* sphalerite zinc(II) selenide, Pb$_{\mathrm{Zn}}$ center, net spin 1 μB at charge +1 and 0 μB at charge 0: DD-r2SCAN (remark: such values missed their lab check) lattice relaxation energy in charge state +1, starting from the relaxed structure of charge state 0 0.30 eV, HR factor, q = +1, starting at the q = 0 geometry 14, ħΩ (charge +1, +1/0 configuration coordinate) 20 meV, lattice relaxation energy in charge state 0, starting from the relaxed structure of charge state +1 0.34 eV, HR factor, q = 0, starting at the q = +1 geometry 16, ħΩ (charge 0, +1/0 configuration coordinate) 20 meV
* diffusion of the pair of substitutional Sb and a vacancy on Si sites in bulk MnP-type NiSi: GGA-PBEsol (remark: not checked against measurements) activation barrier for migration 1.57 eV
* amorphous SiO$_{2}$ capped with amorphous Al$_{2}$O$_{3}$, O atom (bonded to 3 Al at 1.73 to 1.88 Å; 3.7 Å from the defect's centre; 5.4 Å into the amorphous Al2O3 from the other interface) at an O vacancy (charge 0; 4.4 Å into the amorphous Al2O3 from the interface) in a stack: HSE06 ΔSCF (remark: atoms' shifts narrowly missed their lab check; one small model of the interface; includes a wider rearrangement of the stack; atoms move off their sites) E$_{B}$(O 1s, with defect) − E$_{B}$(O 1s, same atom without defect) 0.78 eV
* rhenium (Re) (P6$_{3}$/mmc), O$_{\mathrm{i}}$ center, under 1 bar each of H2O and H2, if no compound forms: r²SCAN (remark: this method missed its lab check on heats of solution) log₁₀ c$_{eq}$ (dissolved O atoms per host atom, T = 100 °C) -34.0, log₁₀ c$_{eq}$ (dissolved O atoms per host atom, T = 400 °C) -19.8, log₁₀ c$_{eq}$ (dissolved O atoms per host atom, T = 800 °C) -13.2
* non-crystalline In–Ga–Zn oxide with [In]:[Ga]:[Zn] = 4:1:1, O atom (bonded to 2 In and 2 Ga; 2.70 Å from the defect) at an O vacancy (charge 0; the missing O was bonded to 2 In and 1 Ga; nearest metals Ga at 1.6 Å, In at 1.8 Å, In at 2.5 Å, In at 3.3 Å and In at 3.5 Å): HSE06 on r2SCAN geometries (remark: such values missed their lab check; a learned potential made the glass) ¹⁷O C_Q -1.74 MHz
* GaN(10$\bar{1}$0) surface carrying 2.0 adsorbed chlorine atoms per nm², with no adsorbates beforehand, 0.99 nm² cell: r2SCAN+rVV10 HOMO level of the slab's upper half relative to vacuum -6.88 eV, local LUMO energy in the slab's upper half (vacuum level as zero) -5.78 eV
* reaction Ti(N(CH3)2)2Cl2* + SiCl3* → Ti(N(CH3)2)2Cl* + SiCl4* on Si/Ti-terminated Ti5Si3(0001): rev-vdW-DF2 (remark: this method puts whole depositions too far uphill; the program warned about an electronic state) energy change of the surface reaction, each species adsorbed on its own 1.07 eV
* the aqueous oxidation of the Si-C bond of Si(OH)F2-CH3 (a cluster model of a low-k organosilicate) by H2SO5, 3 further explicit waters, etchant at 1 mol/L, its parts already together, multistep oxidation: PBE0-D3(BJ)/SMD//B3LYP-D4 (remark: this method missed its lab check) Gibbs energy change ΔG for forming the prereaction complex from the separated reactants at 25 °C 14.5 kJ/mol, Gibbs energy change at 25 °C on going from the separated reactants to transition state 1 (Si-O formation accompanied by 2 H transfers) 58.9 kJ/mol, Gibbs free energy of the intermediate (adduct) relative to the separated reactants at 25 °C 58.4 kJ/mol, Gibbs energy of the second transition state relative to the separated reactants (C-O forms, Si-C breaks, O-O breaks and 2 H transfers, 25 °C) 123.2 kJ/mol, Gibbs free energy of the product complex relative to the separated reactants at 25 °C -314.5 kJ/mol
* reaction Hf(cyclo[CCHCHCHCH])(NH)* → Hf(NH)* + cyclo[CCHCHCHCH]* on Hf/N-terminated HfN(100): optB88-vdW//rev-vdW-DF2 (remark: the same calculation in rev-vdW-DF2 missed its lab check; a much lower path may exist; DFT didn't follow the whole path; the saddle is mainly another motion than the bond's breaking) energy barrier for the surface reaction from the adsorbed initial state 2.13 eV
* tetragonal germania, Hg$_{\mathrm{Ge}}$ center, net spin 1 μB at charge -1 and 0 μB at charge -2: DD-r2SCAN + one-dimensional multiphonon theory with HSE06 coupling (remark: other routes probably dominate; such values missed their lab check badly, and real capture can be far faster) electron capture cross-section σ$_{n}$ at 300 K via direct multiphonon emission, defect charge q = -1 before capture 1.6e-22 cm²
* chlorinated α-Al2O3(0001), with 5.1 terminal Cl and 5.1 bridging OH per nm², reaction O-H* + Ti(OiPr)4 → O-Ti(OiPr)3* + iPrOH (first ligand exchange), 1.37 nm² cell: r2SCAN+rVV10 (remark: not checked against measurements) ΔE$_{rxn}$ from the separated reactants to the separated products -0.29 eV, reaction energy for the lowest-energy site found, between separated reactants and separated products -0.45 eV, reaction energy excluding product desorption (separated reactants to adsorbed products) -0.70 eV, energy cost of desorbing the gaseous product from the surface 0.41 eV
* non-crystalline In–Ga–Zn oxide with [In]:[Ga]:[Zn] = 5:1:3, O atom (bonded to 1 In, 1 Ga and 2 Zn at 1.86 to 2.37 Å), defect-free, quenched sample 6: LAK on r2SCAN geometries (remark: such values missed their lab check; a learned potential made the glass) ¹⁷O C_Q -3.55 MHz
* bare W(110) surface, gain peak (mostly the C-H stretch of CH bonded to two C and W) in the infrared difference spectrum (after less before, reacting groups only, field normal to the surface, 20 cm-1 line width) of the step aniline → NHPh* + H* (aniline dissociates at a bond to H), 1.1 nm² cell: r2SCAN+rVV10 (remark: not checked against measurements; the product may have lower forms) gain in integrated IR intensity per cell, taken as that of one line of matching height 1.4 km/mol
* otherwise uncovered (110) surface of GaAs, reaction CH3* + H* → CH4(g) (recombinative desorption) at two bonded surface atoms (Al-CH3 and As-H), 1.35 nm² cell: transition-state theory on RPBE//r2SCAN+rVV10 (remark: r2SCAN+rVV10 missed its lab check on barriers; a higher saddle may lie on the way) base-10 logarithm of the barrier-crossing rate constant in s⁻¹ at 400 °C 3.0, base-10 logarithm of the barrier-crossing rate constant in s⁻¹ at 550 °C 4.9, base-10 logarithm of the barrier-crossing rate constant in s⁻¹ at 700 °C 6.1
* gaseous SeCl3, name: selenium trichloride: G0W0@ωB97X-D3(BJ)//ωB97X-D3(BJ) (remark: not checked against measurements) binding energy of occupied level 7 counted down from the HOMO, degenerate levels counted once 12.5 eV, binding energy of occupied level 8 counted down from the HOMO, degenerate levels counted once 13.1 eV, binding energy of occupied level 9 counted down from the HOMO, degenerate levels counted once 13.9 eV, binding energy of occupied level 10 counted down from the HOMO, degenerate levels counted once 14.5 eV, binding energy of occupied level 11 counted down from the HOMO, degenerate levels counted once 15.4 eV, binding energy of occupied level 12 counted down from the HOMO, degenerate levels counted once 15.6 eV
* [Ga(C$_{7}$H$_{4}$O$_{3}$)(H$_{2}$O)$_{4}$]+ in aqueous media, octahedral, singlet, ligand bound by 1 carboxyl O and 1 phenolic O; ligand, in any protonation state: salicylate: ωB97M-V/SMD//B3LYP-D4 with no outer waters Wiberg bond order between Ga and the ligand's phenolic O 0.54, WBI of the Ga–O bond to the ligand's carboxyl group 0.50, lowest Ga–OH2 Wiberg bond index 0.35, Ga–H₂O Wiberg bond order (highest value) 0.37
* SiO$_{2}$(101) (α-cristobalite, 4.9 single silanols/nm²), band of the O-H stretch of hydrogen-bonded OH bonded to Si (the lower in wavenumber of 2 such; one mode per cell) at the reacting site after the step O-Hf(C5H5)(NMe2)2* → O-HfH(C5H5)(NMe2)* + MeN=CH2 (earlier: HfCp(NMe2)3 binds at O-H and loses NMe2 as HNMe2), 1.6 nm² cell: GGA-PBEsol (remark: not checked against measurements; the product may have lower forms) out-of-plane IR intensity per cell 19 km/mol
* amorphous In-Ga-Zn oxide (In:Ga:Zn = 10:1:1), O atom (bonded to 2 In, 1 Ga and 1 Zn; 3.55 Å from the defect) at interstitial H (charge -1; as a hydroxyl; nearest metals In at 2.5 Å, In at 2.6 Å, In at 2.7 Å, In at 2.7 Å and In at 3.0 Å): HSE06 on r2SCAN geometries (remark: such values missed their lab check; a learned potential made the glass; it may ionize in a larger cell; metals trap two of the electrons, and in HSE06 such forms are almost never as stable as charge +1; includes a lasting rearrangement of the glass) ¹⁷O C_Q 2.33 MHz
* surface reaction NbBr$_{5}$* + Si* ⟶ NbBr$_{4}$* + SiBr* over Si-terminated NbSi$_{2}$(10$\bar{1}$2) with 13.7 nm⁻² of preadsorbed Si, 1.53 nm² cell: harmonic transition-state theory on optB88-vdW//rev-vdW-DF2 (remark: the same calculation in rev-vdW-DF2 missed its lab check on clean surfaces' barriers; the surface itself rearranges; the layer has a lower arrangement that the search missed; may be too fast, as any rise to the separated fragments isn't counted) 200 °C forward rate constant per site at unit coverages, log10(k/s⁻¹) 6.5, 300 °C forward rate constant per site at unit coverages, log10(k/s⁻¹) 7.7, 400 °C forward rate constant per site at unit coverages, log10(k/s⁻¹) 8.5
* HZO (HfZrO$_{4}$) (Pc), Ga$_{\mathrm{Hf}}$-W$_{\mathrm{Hf}}$ associate, polar orthorhombic phase, Hf and Zr in alternate (001) planes, charge -2, spin 3/2, about C1 symmetry, nucleus: O with 1 Hf at 2.03 Å and 2 Zr at 2.03 to 2.15 Å, 2.86 Å from the atom with the most spin: HSE ¹⁷O isotropic hyperfine coupling constant -8.58 MHz, axial component of the ¹⁷O hyperfine tensor, (A∥ − A$_{iso}$)/2 -0.93 MHz, ¹⁷O quadrupole coupling constant 0.83 MHz, η$_{Q}$ 0.82, Voronoi atomic spin population ρ 0.035 electrons, s-projected spin magnetization within the atom's PAW sphere 0.003 electrons
* Ti–N bond breaking by OH⁻(aq) in the TiF$_{3}$-NHTi(OH)$_{3}$ cluster model of an oxidized Ti nitride surface, 3 further explicit waters, etchant at 1 mol/L, hydrolysis: r2SCAN-D4/SMD//B3LYP-D4 (remark: this method missed its lab check; includes the metal's uptake of water; the metal may hold too few waters; forms with a further bridge, which can be much lower, were left out) Gibbs energy change ΔG for forming the prereaction complex from the separated reactants at 25 °C -139.0 kJ/mol, Gibbs free energy of the product complex relative to the separated reactants at 25 °C -191.0 kJ/mol
* Si(100)-(2×1), with one H on each dimer atom, N atom (in a molecule with no bond to the surface; bonded to 2 C and Ta; N-C 1.45 Å, N-Ta 1.98 Å) of intact adsorbed Ta(NMe2)5, coverage 0.85 per nm²: HSE06 ΔSCF on r2SCAN+rVV10 geometries (remark: its lab check passed, but had no case like this) binding energy E$_{b}$ of the nitrogen 1s level with respect to the vacuum level of the surface without adsorbates (calibrated to one measured line) 402.70 eV
* tetragonal PbZr$_{0.5}$Ti$_{0.5}$O$_{3}$(001) thin film (space group P4mm) with aluminum (001) top and bottom electrodes shorted together, 16 cation planes thick, ending in (Zr,Ti)O2 below and PbO above, ordered alloy, fcc Al strained to fit the film, abrupt single-domain model, polarized toward the top interface, at the interface that the polarization points away from: r2SCAN+rVV10 (remark: not checked against measurements; an electrode reconstructed) O(film)–Al(electrode) contacts per unit interface area 12.6 per nm², length of the shortest contact between oxygen in the film and aluminum in the electrode 1.85 Å, average O(film)–Al(electrode) contact distance 1.85 Å, Zr(film)–Al(electrode) contacts per unit interface area 12.6 per nm², length of the shortest contact between zirconium in the film and aluminum in the electrode 2.98 Å, average Zr(film)–Al(electrode) contact distance 3.07 Å
* In-Ga-O in the amorphous phase (In:Ga at. ratio 2:1), Ga atom (bonded to 4 O; 3.75 Å from the defect) at an O vacancy holding one H (charge +1; as H on metal; the missing O was bonded to 1 In and 2 Ga; nearest metals In at 1.6 Å, Ga at 1.9 Å, Ga at 3.2 Å, In at 3.2 Å and Ga at 3.3 Å): HSE06 on r2SCAN geometries (remark: such values missed their lab check; a learned potential made the glass; includes a lasting rearrangement of the glass; the sign means little, as η is near 1) ⁷¹Ga quadrupolar coupling constant C_Q 22.3 MHz
* single adsorbed aluminum atom on (110)-oriented copper strained 3% in biaxial tension: transition-state theory on RPBE with r2SCAN+rVV10's prefactor (remark: not checked against measurements; the adatom is metastable, as it's lower once it enters or rearranges the surface; only a scale, as the barrier is under 3 kT) surface-diffusion hop rate per path, lowest-barrier direction, 400 °C 1.9e+11 s⁻¹
* AlGa$_{3}$P$_{4}$ (P$\bar{4}$3m), Au$_{\mathrm{Al}}$ center, an ordered alloy: HSE zero-phonon line (ZPL) for hole capture at q = -2 1.15 eV, d$_{FC}$ (hole capture, initial charge state -2) 0.20 eV, average phonon energy ⟨ħω⟩ for hole trapping at a defect of charge -2 28 meV, lower bound on the Huang–Rhys factor S for hole capture in charge state -2 7.0, classical hole capture barrier (q = -2) 1.16 eV, free-to-bound emission peak (radiative hole capture, initial q = -2) 0.96 eV
* In-vacancy defect close to the Al$_{2}$O$_{3}$-on-In$_{0.5}$Ga$_{0.5}$As(001) interface (In$_{0.5}$Ga$_{0.5}$As termination: As), 8.4 Å into the In0.5Ga0.5As from interface 2, the lower As-terminated (001) face of In0.5Ga0.5As against Al2O3, at a site bonded to 4 As: HSE (remark: one site in one model; a broken-symmetry spin state; this method missed its lab check) disproportionation energy U_eff for 2 D^q → D^(q+1) + D^(q−1), q = -2 0.26 eV
* a single Ag adatom on bare TiC(100): RPBE (remark: the same calculation in r2SCAN+rVV10 missed its lab check on barriers) hopping barrier along the easiest diffusion direction 0.226 eV
* m-hafnia, W$_{\mathrm{Hf}}$-V$_{\mathrm{Hf}}$ associate, net spin 1 μB at charge -1 and 0 μB at charge -2: HSE (remark: one charge is never the lowest (negative U); the host also self-traps holes; from an extrapolated curve; such barriers missed their lab check, and real ones can be far lower) hole capture barrier E$_{b}$ (classical, CCD, initial charge state q = -2) 0.00 eV, Marcus activation energy for hole capture by the defect in charge state -2 0.00 eV
* 4H-silicon carbide (P6$_{3}$mc), Al$_{\mathrm{Si}}$-O$_{\mathrm{C}}$ associate, 4H polytype, charge -1, on the Si site with 4 C at 1.88 to 1.89 Å and the C site with 4 Si at 1.88 to 1.90 Å: r²SCAN (remark: such values missed their lab check; the frozen core may make Si's shifts 10 to 20% too large) initial-state Si 2p ΔBE referenced to the defect-free host (1 atom, distance to defect center 2.3 Å, algebraic minimum over 2 nonequivalent sites at that distance) 0.28 eV, initial-state Si 2p core-level shift (CLS, binding-energy scale) from pristine bulk for one atom in the shell 2.3 Å from the defect center, higher in value of the shell's 2 site classes 0.44 eV, initial-state Si 2p BE shift vs. pristine bulk (one atom, 2.7 Å from defect center) -1.45 eV, initial-state Si 2p BE shift vs. pristine bulk (one atom, 2.9 Å from defect center) -0.44 eV, initial-state Si 2p BE shift vs. pristine bulk (one atom, 3.2 Å from defect center) -0.43 eV, initial-state Si 2p BE shift vs. pristine bulk (one atom, 3.5 Å from defect center) -0.57 eV
* non-crystalline Y$_{2}$O$_{3}$, reaction Y-O + NH3 → Y-NH2 + H-O of one molecule with one Y-O bond, at one 2.19 Å bond picked for a low transition state, with the attacked Y bonded to 6 O, and the leaving O to 3 Y at angles of 113° and 124° to the bond, in the product: r2SCAN+rVV10 (remark: a learned potential made the glass; other bonds change too; the attacked bond doesn't fully break) Bader atomic charge Q of the attacked yttrium centre 2.23 e, partial charge (Bader) on the leaving O -1.41 e, Bader charge q of the N from the incoming molecule -1.41 e, Bader charge on the transferred H atom 0.61 e
* CO adsorbed on Al/Cu-terminated θ-CuAl2(101): r2SCAN+rVV10//rev-vdW-DF2 (remark: the same calculation in rev-vdW-DF2 missed its lab check) adsorption energy, with more negative values meaning stronger binding -0.74 eV, energy of formation from CH$_{4}$(g), H$_{2}$O(g) and H$_{2}$(g) 2.33 eV